Computed values

At the r2SCAN+SOC level, Ta2MoN3 [P-62m, hexagonal] shows a calculated bandgap energy of 0.00 eV.

According to DFT-HSE06, Pt8In [I4/mmm] has a calculated bandgap energy of 0.00 eV.

According to DFT-HSE06, the In2AlAs2Sb(100) surface [I-4m2, tetragonal] (10.8 Å film) has a calculated bandgap energy of 1.05 eV.

At the DFT-HSE06 level, the (010) surface of BaZnO2 [Pna21] (11.0 Å film) shows a calculated bandgap energy of 3.44 eV.